When arsenopyrite-type IrN$_2$ (uniaxially strained by +0.75% along [100]) is calculated with PET-OMat-S (machine-learned potential), the lowest ω$_{opt}$(Γ) (< 0 if imaginary) is 172.8 1/cm.
We ran PET-OMat-S (machine-learned potential) on Zn$_4$SeTe$_3$ (space group Cmmm) and found that its lowest ω$_{opt}$(Γ) (< 0 if imaginary) is -69.72 1/cm.
We ran LDA on CdYCsI$_6$ (space group P312) and found that its lowest ω$_{opt}$(Γ) (< 0 if imaginary) is 17.39 1/cm.
When VRhZn (space group P4/nmm) (-3% biaxial strain in the (001) plane) is calculated with HSE06, the lowest ω$_{opt}$(Γ) (< 0 if imaginary) is 89.20 1/cm.
When Al$_6$AsSb$_5$ (space group P3m1) is calculated with PBEsol, the lowest ω$_{opt}$(Γ) (< 0 if imaginary) is 33.32 1/cm, the mean κ$_{lat}$ (T = 300 K) is 26.30 W/m·K, the lattice thermal conductivity perpendicular to the c axis at 300 K is 28.96 W/m·K and the mean phonon thermal conductivity κ$_{ph}$ at 300 K, excluding phonon-isotope scattering is 26.68 W/m·K.
When ThCdBr$_6$ (space group C2/m) is calculated with r²SCAN+D3(BJ), the lowest ω$_{opt}$(Γ) (< 0 if imaginary) is 37.86 1/cm.
When NaLiBe2As2 (space group P-3m1) is calculated with MACE-MPA-0 (machine-learned potential), the lowest ω$_{opt}$(Γ) (< 0 if imaginary) is 85.77 1/cm.
When N3 Nb3 P1 Ta1 (space group Cm) is calculated with r²SCAN, the lowest ω$_{opt}$(Γ) (< 0 if imaginary) is 161.5 1/cm.